First-principles data

HfZrBa<sub>2</sub>O<sub>6</sub> (P4/mmm); PBEsol; formation energy: -3.40 eV per atom